Calculated properties

At the r2SCAN meta-GGA level, MgCu4As2 in P42/mnm, no. 136 shows a volume-normalised absorption cross-section of a small spherical particle in water over 400–700 nm of 11 μm²/μm³ and a volume-normalised absorption cross-section of a small spherical particle in water over 700–1350 nm of 4.2 μm²/μm³.
At the r2SCAN meta-GGA level, Nb4Ru in C2/m, no. 12 shows an electron occupation of the 4d subshell per niobium atom of 4.2, an occupied Nb 4d band centre relative to E_F of -2.09 eV, an electron occupation of the 4d subshell per ruthenium atom of 7.2 and an occupied Ru 4d band centre relative to E_F of -2.84 eV.
At the r²SCAN+rVV10 level, TlRuCl6 in R-3m, no. 166 shows a cell volume per atom of 25.3 Å³ per atom.
At the r2SCAN meta-GGA level, AgCrHfS4 in P2, no. 3 shows a largest spin magnetic moment in an atom-centered sphere of 2.75 μ_B.
According to r2SCAN meta-GGA, SrPdP in P63/mmc, no. 194 has an electric field gradient V_zz at Sr of -3.11 ×10²¹ V/m², a η_Q(Sr) of 0.00, a Sr quadrupolar coupling constant C_Q (absolute value) of 22.9 MHz, a highest pure quadrupole resonance frequency of strontium of 3.82 MHz, an electric field gradient V_zz at P of -4.84 ×10²¹ V/m² and a η_Q(P) of 0.00.
According to r²SCAN+rVV10, Rb3Tl2I5 in C2/m, no. 12 has a hole effective mass along the b axis of 2.0 m_0, a m_h* at 15° from [10−1] of 5.5 m_0 and a m_h* at 5° from [101] of 14 m_0.
At the r²SCAN+U shifted to the HSE06 gap level, NiTe6O13 in R-3, no. 148 shows an ordinary index n_o at 589 nm (E ⊥ c) of 2.31 and a refractive index along the c axis at 589 nm of 2.22.
At the HSE06 hybrid DFT level, NaLi2Cu2O4 in C2/m, no. 12 shows a maximum magnitude of the atomic-sphere moment μ(Cu) of 0.71 μ_B.